formula, functional, remark, valence band offset (film relative to the substrate) [eV], conduction band offset (film relative to the substrate) [eV]
cubic copper(I) bromide (110) with a cubic zinc selenide (110) overlayer, r2SCAN+rVV10 with dielectric-dependent hybrid r2SCAN band edges, not checked against measurements, -0.36, -0.28
tetragonal lanthanum fluorosulfide (001) with a cubic YNiSb(100) overlayer, r2SCAN+rVV10 with HSE06 band edges, -, 2.48, 0.53
tetragonal Cu₂ZnGeTe₄(001) with a tetragonal lanthanum copper oxysulfide (001) overlayer, r2SCAN+rVV10 with HSE06 band edges, -, -0.58, 1.89
tetragonal zinc indium telluride (100) with an orthorhombic MgTe₂O₅(110) overlayer, r2SCAN+rVV10 with HSE06 band edges, -, -1.36, 0.46